Computed values

We ran SCAN on Ge$_{2}$NiPtTi$_{2}$ (#160) and found that its hole effective mass (harmonic mean over directions) is 0.937 m_e. We ran LDA on CdSe$_{4}$Te$_{2}$Zn$_{5}$ (#157) (+0.8% (0001) biaxial strain) and found that its hole effective mass (harmonic mean over directions) is 0.212 m_e. When CaGaAsO (P63mc) (+1.5% shear strain between [0001] and [1-100]) is calculated with LDA, the hole effective mass (harmonic mean over directions) is 0.194 m_e. When CoGaInO$_{6}$Sc (#146) is calculated with mBEEF (remark: doubtful), the hole effective mass (harmonic mean over directions) is 4.034 m_e. When Mg5OSe4 (Immm) is calculated with PBEsol, the hole effective mass (harmonic mean over directions) is 0.463 m_e. We ran PBEsol on ordered Mg$_{0.8}$Zn$_{0.2}$Se$_{0.2}$Te$_{0.8}$ (#160) and found that its hole effective mass (harmonic mean over directions) is 0.360 m_e. When C$_{8}$H$_{7}$NO$_{2}$ (#4) is calculated with r2SCAN+D3(BJ) (remark: doubtful), the hole effective mass (harmonic mean over directions) is 2.245 m_e. When C8H6I4 (P-1) is calculated with LDA, the hole effective mass (harmonic mean over directions) is 1.181 m_e. We ran LDA (VWN) on GaO$_{3}$Sb (#8) (remark: doubtful) and found that its hole effective mass (harmonic mean over directions) is 1.487 m_e. When krypton (#225) is calculated with r2SCAN (remark: doubtful), the hole effective mass (harmonic mean over directions) is 2.971 m_e. When GaInO$_{6}$W (#163) is calculated with SCAN+rVV10 (remark: doubtful), the hole effective mass (harmonic mean over directions) is 2.248 m_e. We ran PBEsol on Cd3Mg2STe4 (Cm) (remark: doubtful) and found that its hole effective mass (harmonic mean over directions) is 0.280 m_e.